DFT results

Task: estimate the hybrid DFT (HSE06) result for interstitial H in a stack of monoclinic HfO2(010) sandwiched between TiN(001) electrodes (inside the monoclinic HfO2 film, 10.4 Å off the outer plane of electrode atoms at interface no. 2, 9.4×10¹³ defects per square centimeter) (remark: one site in one model; only one void was searched; not checked against measurements).
Answer: defect formation energy at the electrode Fermi level, referenced to H2 molecules 0.80 eV